First-principles data

| formula | symmetry | system | functional | remark | result |
|---|---|---|---|---|---|
| NbNiTe₅ | Cmcm | relaxed using the r2SCAN functional, a the shortest axis and c the longest | LAK | without dispersion, so weakly bound layers or chains may lie too far apart | G/A (ballistic) across (111) 0.271 ×10¹⁵ S/m² |
| B2 LiTl | - | DFT-r2SCAN optimised crystal structure | r²SCAN | - | G/A (ballistic) across (001) 0.779 ×10¹⁵ S/m²; G/A (ballistic) across (110) 0.872 ×10¹⁵ S/m²; G/A (ballistic) across (111) 0.931 ×10¹⁵ S/m² |
| Heusler Cu₂TiIn | Fm3̄m | DFT-r2SCAN optimised crystal structure | r²SCAN | - | G/A (ballistic) across (001) 0.565 ×10¹⁵ S/m²; G/A (ballistic) across (110) 0.598 ×10¹⁵ S/m²; G/A (ballistic) across (111) 0.639 ×10¹⁵ S/m² |
| HfMo₂ | P6₃/mmc | DFT-r2SCAN optimised crystal structure | PBEsol | - | G/A (ballistic) across (0001) 0.423 ×10¹⁵ S/m²; G/A (ballistic) across (101̄0) 0.513 ×10¹⁵ S/m²; G/A (ballistic) across (112̄0) 0.519 ×10¹⁵ S/m²; G/A (ballistic) across (101̄1) 0.521 ×10¹⁵ S/m² |
| B2 LaZn | - | DFT-r2SCAN optimised crystal structure | r2SCAN with spin–orbit coupling | the lattice has imaginary phonons at 295 K in one or more functionals | G/A (ballistic) across (001) 0.565 ×10¹⁵ S/m²; G/A (ballistic) across (110) 0.619 ×10¹⁵ S/m²; G/A (ballistic) across (111) 0.635 ×10¹⁵ S/m² |
| Hf3As2 | Pnma | r2SCAN structure, axes b < c < a | LAK | - | G/A (ballistic) across (001) 0.247 ×10¹⁵ S/m²; G/A (ballistic) across (100) 0.219 ×10¹⁵ S/m²; G/A (ballistic) across (010) 0.214 ×10¹⁵ S/m²; G/A (ballistic) across (110) 0.215 ×10¹⁵ S/m²; G/A (ballistic) across (101) 0.233 ×10¹⁵ S/m²; G/A (ballistic) across (011) 0.222 ×10¹⁵ S/m² |
| LuNi4B | P6/mmm | - | LAK | not checked against measurements | G/A (ballistic) across (0001) 0.660 ×10¹⁵ S/m²; G/A (ballistic) across (101̄0) 0.364 ×10¹⁵ S/m²; G/A (ballistic) across (112̄0) 0.368 ×10¹⁵ S/m²; G/A (ballistic) across (101̄1) 0.509 ×10¹⁵ S/m²; average Sharvin conductance per unit area over all plane orientations 0.504 ×10¹⁵ S/m² |
| HfOs₂ Laves phase | - | DFT-r2SCAN optimised crystal structure | PBEsol | - | G/A (ballistic) across (0001) 0.568 ×10¹⁵ S/m²; G/A (ballistic) across (101̄0) 0.385 ×10¹⁵ S/m²; G/A (ballistic) across (112̄0) 0.390 ×10¹⁵ S/m²; G/A (ballistic) across (101̄1) 0.445 ×10¹⁵ S/m² |
| Zr5AlSn3 | P63/mcm | r2SCAN structure | PBEsol | - | G/A (ballistic) across (0001) 0.503 ×10¹⁵ S/m²; G/A (ballistic) across (101̄0) 0.226 ×10¹⁵ S/m²; G/A (ballistic) across (112̄0) 0.229 ×10¹⁵ S/m²; G/A (ballistic) across (101̄1) 0.432 ×10¹⁵ S/m² |
| purple gold (AuAl₂) | - | DFT-r2SCAN optimised crystal structure | LAK | - | G/A (ballistic) across (001) 0.734 ×10¹⁵ S/m²; G/A (ballistic) across (110) 0.715 ×10¹⁵ S/m²; G/A (ballistic) across (111) 0.756 ×10¹⁵ S/m² |
| Sc₃SnC | Pm3̄m | DFT-r2SCAN optimised crystal structure | r²SCAN | - | G/A (ballistic) across (001) 0.408 ×10¹⁵ S/m²; G/A (ballistic) across (110) 0.363 ×10¹⁵ S/m²; G/A (ballistic) across (111) 0.364 ×10¹⁵ S/m² |
| 6R-CaSi2 | R-3m | - | PBEsol | not checked against measurements | G/A (ballistic) across (0001) 0.122 ×10¹⁵ S/m²; G/A (ballistic) across (101̄0) 0.223 ×10¹⁵ S/m²; G/A (ballistic) across (112̄0) 0.223 ×10¹⁵ S/m²; G/A (ballistic) across (101̄1) 0.225 ×10¹⁵ S/m²; average Sharvin conductance per unit area over all plane orientations 0.205 ×10¹⁵ S/m² |
| Ti6Si2B | P-62m | r2SCAN structure | r²SCAN | - | G/A (ballistic) across (0001) 0.714 ×10¹⁵ S/m²; G/A (ballistic) across (101̄0) 0.240 ×10¹⁵ S/m²; G/A (ballistic) across (112̄0) 0.250 ×10¹⁵ S/m²; G/A (ballistic) across (101̄1) 0.627 ×10¹⁵ S/m² |
| HfRe₂ | P6₃/mmc | DFT-r2SCAN optimised crystal structure | HSE06 | - | G/A (ballistic) across (0001) 0.623 ×10¹⁵ S/m²; G/A (ballistic) across (101̄0) 0.552 ×10¹⁵ S/m²; G/A (ballistic) across (112̄0) 0.564 ×10¹⁵ S/m²; G/A (ballistic) across (101̄1) 0.589 ×10¹⁵ S/m² |
| YMgCu₄ | F4̄3m | - | r²SCAN | not checked against measurements | G/A (ballistic) across (001) 0.528 ×10¹⁵ S/m²; G/A (ballistic) across (110) 0.585 ×10¹⁵ S/m²; G/A (ballistic) across (111) 0.585 ×10¹⁵ S/m²; average Sharvin conductance per unit area over all plane orientations 0.570 ×10¹⁵ S/m² |
| hexagonal Ni₃Sn | - | - | r²SCAN | not checked against measurements | G/A (ballistic) across (0001) 0.836 ×10¹⁵ S/m²; G/A (ballistic) across (101̄0) 0.440 ×10¹⁵ S/m²; G/A (ballistic) across (112̄0) 0.460 ×10¹⁵ S/m²; G/A (ballistic) across (101̄1) 0.676 ×10¹⁵ S/m²; average Sharvin conductance per unit area over all plane orientations 0.592 ×10¹⁵ S/m² |
| ZrBe2 | P6/mmm | r2SCAN structure | r²SCAN | the lattice has imaginary phonons at 295 K in one or more functionals | G/A (ballistic) across (0001) 0.940 ×10¹⁵ S/m²; G/A (ballistic) across (101̄0) 0.641 ×10¹⁵ S/m²; G/A (ballistic) across (112̄0) 0.659 ×10¹⁵ S/m²; G/A (ballistic) across (101̄1) 0.835 ×10¹⁵ S/m² |
| rhodium germanide | Pnma | geometry optimized at the r²SCAN level, axis convention b < a < c | PBEsol | - | G/A (ballistic) across (001) 0.439 ×10¹⁵ S/m²; G/A (ballistic) across (100) 0.306 ×10¹⁵ S/m²; G/A (ballistic) across (010) 0.769 ×10¹⁵ S/m²; G/A (ballistic) across (110) 0.685 ×10¹⁵ S/m²; G/A (ballistic) across (101) 0.357 ×10¹⁵ S/m²; G/A (ballistic) across (011) 0.709 ×10¹⁵ S/m² |
| C49 titanium disilicide | - | - | r2SCAN with spin–orbit coupling | not checked against measurements | G/A (ballistic) across (001) 0.374 ×10¹⁵ S/m²; G/A (ballistic) across (100) 0.362 ×10¹⁵ S/m²; G/A (ballistic) across (010) 0.218 ×10¹⁵ S/m²; G/A (ballistic) across (110) 0.356 ×10¹⁵ S/m²; G/A (ballistic) across (101) 0.378 ×10¹⁵ S/m²; G/A (ballistic) across (011) 0.368 ×10¹⁵ S/m² |
| dihafnium silicide | I4/mcm | DFT-r2SCAN optimised crystal structure | LAK | - | G/A (ballistic) across (001) 0.486 ×10¹⁵ S/m²; G/A (ballistic) across (100) 0.261 ×10¹⁵ S/m²; G/A (ballistic) across (110) 0.254 ×10¹⁵ S/m²; G/A (ballistic) across (101) 0.428 ×10¹⁵ S/m²; G/A (ballistic) across (111) 0.391 ×10¹⁵ S/m² |
| B19 WIr | Pmma | - | r²SCAN | not checked against measurements | G/A (ballistic) across (001) 0.795 ×10¹⁵ S/m²; G/A (ballistic) across (100) 1.01 ×10¹⁵ S/m²; G/A (ballistic) across (010) 1.00 ×10¹⁵ S/m²; G/A (ballistic) across (110) 1.06 ×10¹⁵ S/m²; G/A (ballistic) across (101) 0.958 ×10¹⁵ S/m²; G/A (ballistic) across (011) 0.992 ×10¹⁵ S/m² |
| La₃Ni₃Zn | Cmcm | relaxed using the r2SCAN functional, a the shortest axis and c the longest | r2SCAN with spin–orbit coupling | - | G/A (ballistic) across (111) 0.411 ×10¹⁵ S/m² |
| HfAu₃ | Pmmn | after r2SCAN structural relaxation, unit cell with a < c < b | HSE06 | - | G/A (ballistic) across (111) 0.493 ×10¹⁵ S/m² |
| YRh2Ge2 | I4/mmm | r2SCAN structure | LAK | - | G/A (ballistic) across (001) 0.557 ×10¹⁵ S/m²; G/A (ballistic) across (100) 0.387 ×10¹⁵ S/m²; G/A (ballistic) across (110) 0.375 ×10¹⁵ S/m²; G/A (ballistic) across (101) 0.415 ×10¹⁵ S/m²; G/A (ballistic) across (111) 0.399 ×10¹⁵ S/m² |
| Sc₅Ge₃ | P6₃/mcm | DFT-r2SCAN optimised crystal structure | r2SCAN with spin–orbit coupling | - | G/A (ballistic) across (0001) 0.233 ×10¹⁵ S/m²; G/A (ballistic) across (101̄0) 0.191 ×10¹⁵ S/m²; G/A (ballistic) across (112̄0) 0.190 ×10¹⁵ S/m²; G/A (ballistic) across (101̄1) 0.225 ×10¹⁵ S/m² |
| Ni2In3 | P-3m1 | r2SCAN structure | r²SCAN | - | G/A (ballistic) across (0001) 0.429 ×10¹⁵ S/m²; G/A (ballistic) across (101̄0) 0.551 ×10¹⁵ S/m²; G/A (ballistic) across (112̄0) 0.539 ×10¹⁵ S/m²; G/A (ballistic) across (101̄1) 0.524 ×10¹⁵ S/m² |
| NiBi3 | Pnma | r2SCAN structure, axes b < a < c | r²SCAN | without dispersion, so weakly bound layers or chains may lie too far apart | G/A (ballistic) across (001) 0.248 ×10¹⁵ S/m²; G/A (ballistic) across (100) 0.223 ×10¹⁵ S/m²; G/A (ballistic) across (010) 0.460 ×10¹⁵ S/m²; G/A (ballistic) across (110) 0.432 ×10¹⁵ S/m²; G/A (ballistic) across (101) 0.234 ×10¹⁵ S/m²; G/A (ballistic) across (011) 0.441 ×10¹⁵ S/m² |
| WRh₃ | P6₃/mmc | - | r2SCAN with spin–orbit coupling | not checked against measurements | G/A (ballistic) across (0001) 0.758 ×10¹⁵ S/m²; G/A (ballistic) across (101̄0) 0.630 ×10¹⁵ S/m²; G/A (ballistic) across (112̄0) 0.622 ×10¹⁵ S/m²; G/A (ballistic) across (101̄1) 0.769 ×10¹⁵ S/m²; average Sharvin conductance per unit area over all plane orientations 0.718 ×10¹⁵ S/m² |
| CaAu₅ | F4̄3m | DFT-r2SCAN optimised crystal structure | r2SCAN with spin–orbit coupling | - | G/A (ballistic) across (001) 0.373 ×10¹⁵ S/m²; G/A (ballistic) across (110) 0.378 ×10¹⁵ S/m²; G/A (ballistic) across (111) 0.380 ×10¹⁵ S/m² |
| YGe₃ | Cmcm | relaxed using the r2SCAN functional, c the shortest axis and b the longest | HSE06 | - | G/A (ballistic) across (111) 0.521 ×10¹⁵ S/m² |
| hcp Ca | P63/mmc | r2SCAN structure | LAK | - | G/A (ballistic) across (0001) 0.501 ×10¹⁵ S/m²; G/A (ballistic) across (101̄0) 0.454 ×10¹⁵ S/m²; G/A (ballistic) across (112̄0) 0.457 ×10¹⁵ S/m²; G/A (ballistic) across (101̄1) 0.479 ×10¹⁵ S/m² |
| BaMg₂Sn₂ | P4/nmm | DFT-r2SCAN optimised crystal structure | LAK | - | G/A (ballistic) across (001) 0.0355 ×10¹⁵ S/m²; G/A (ballistic) across (100) 0.196 ×10¹⁵ S/m²; G/A (ballistic) across (110) 0.184 ×10¹⁵ S/m²; G/A (ballistic) across (101) 0.193 ×10¹⁵ S/m²; G/A (ballistic) across (111) 0.183 ×10¹⁵ S/m² |